Simulation summary

formula; space group; system; functional; remark; surface energy [J m⁻²]
ordered Hf0.25Zr0.5Ti0.25N; P4mm; (110)-oriented surface, t_film = 9.0 Å; r²SCAN+SOC; doubtful: it includes the strain energy of another functional's geometry; 1.55
V11Ru; Immm; (001)-oriented surface, t_film = 12.5 Å; r²SCAN+SOC; doubtful: it includes the strain energy of another functional's geometry; 2.87
CaCuZnAl; R3m; (11-20) surface, 8.5 Å film; PBEsol; -; 1.16
PdAu2In6; Immm; (001)-oriented surface, t_film = 20.6 Å; PET-MAD-S 1.6 (machine-learned potential); -; 0.71
L10 AuCu; P4/mmm; (101)-oriented surface, t_film = 11.1 Å; SevenNet-0 (machine-learned potential); -; 0.91
CaMgP; I4/mmm; (100)-oriented surface, t_film = 4.1 Å; r²SCAN+D4; -; 0.85
Nb3As2P; Imm2; (010)-oriented surface, t_film = 5.1 Å; PBEsol; -; 2.83
MnFeCoPd; P4mm; (110)-oriented surface, t_film = 7.7 Å; PET-OMat-S (machine-learned potential); -; 1.76
GaAlNSb; Cc; (010) surface, 11.2 Å film; optB88-vdW; doubtful: it includes the strain energy of another functional's geometry; 0.62
KTiS2; R3m; (11-20) surface, 7.1 Å film; HSE06; doubtful: it includes the strain energy of another functional's geometry; 0.11
ordered Ta0.5Nb0.5W0.5Mo1.5; P2_1/m; (001)-oriented surface, t_film = 8.5 Å; r2SCAN; -; 3.49
Nb2In5; P4/mbm; (100)-oriented surface, t_film = 15.0 Å; r2SCAN; -; 1.39
Nb2Rh5Pt5; C2/m; (100)-oriented surface, t_film = 5.2 Å; PET-MAD-S 1.6 (machine-learned potential); -; 2.35
Sc2Co2Si; C2/c; (100)-oriented surface, t_film = 12.7 Å; LDA; doubtful: it includes the strain energy of another functional's geometry; 2.09
BaPt2GeBi; P2_1/m; (100)-oriented surface, t_film = 9.5 Å; HSE12; doubtful: it includes the strain energy of another functional's geometry; 0.65
CaRu2C2; I4/mmm; (100) surface, 5.7 Å film; TM; doubtful: it includes the strain energy of another functional's geometry; 1.80
Ti2Sn; I4/mmm; (001)-oriented surface, t_film = 13.5 Å; r²SCAN+SOC; -; 2.76
Zr3Sn; Pm-3m; (111)-oriented surface, t_film = 12.7 Å; r2SCAN; -; 1.46
LiYCu2P2; P-3m1; (10-10)-oriented surface, t_film = 13.6 Å; PET-OMAD-S (machine-learned potential); -; 1.64
MgLa2; Cmcm; (100)-oriented surface, t_film = 3.8 Å; PBEsol; -; 0.92
Ca2LaSbO6; P2_1/c; (001)-oriented surface, t_film = 12.3 Å; PBEsol+D3; doubtful: it includes the strain energy of another functional's geometry; 1.70
SrCoAsO6; P312; (11-20)-oriented surface, t_film = 9.7 Å; r²SCAN+rVV10; -; 0.92
TaPd3; Pmmn; (001)-oriented surface, t_film = 4.8 Å; HSE06; doubtful: it includes the strain energy of another functional's geometry; 1.69
Sc3Ag2Ga4; C2/m; (010) surface, 8.8 Å film; r2SCAN; -; 1.33
Pd6SnTe2; I4mm; (100)-oriented surface, t_film = 4.0 Å; PBEsol; -; 1.09
VWGe4; C2/m; (110) surface, 9.1 Å film; LDA; doubtful: it includes the strain energy of another functional's geometry; 1.93
NaTbS2; R-3m; (11-20)-oriented surface, t_film = 7.9 Å; PBEsol; -; 0.86
ScSeS; P-1; (100) surface, 7.4 Å film; HSE06; -; 0.66
RbK2H2F; I4/mmm; (110)-oriented surface, t_film = 11.2 Å; r2SCAN; -; 0.17
Ru2AgCu3; Amm2; (010)-oriented surface, t_film = 5.0 Å; PBEsol; -; 1.71
In2CoNiSb2; R3m; (11-20)-oriented surface, t_film = 4.3 Å; MACE-MPA-0 (machine-learned potential); -; 0.67
Sr2Ca6Ir; Fm-3m; (111)-oriented surface, t_film = 6.5 Å; optB88-vdW; doubtful: it includes the strain energy of another functional's geometry; 0.51